Calculated properties

compound; case; method; remark; result
F-terminated amorphous HfO2 (6.7 F nm⁻²); "surface F atom (bonded to Hf; 1.8 Å below the adsorbate-free surface's top heavy atom) beside intact adsorbed ZnEt2, areal coverage of 0.84 per square nanometer"; PBEsol ΔSCF on r2SCAN+rVV10 geometries; "its lab check passed, but had no case like this; one small patch, and a learned potential made the glass; the surface is metastable, as it has a lower form; a bond of the surface opens"; F 1s BE (vs. E_vac of the adsorbate-free surface, one-point calibration to experiment) 690.21 eV
O/4H-SiC(11-20) at 22.4 O per nm², starting from the bare surface; reaction 1/2 O2(g) → O(surface), cell area 1.07 nm²; RPBE//r2SCAN+rVV10; "r2SCAN+rVV10 missed its lab check on metals; a lower structure may exist; a rebuilt layer, which a real surface needn't reach"; "average reaction energy from zero to this coverage -3.05 eV; mean differential reaction energy over the coverage step from 14.9 per nm² to this coverage -2.39 eV"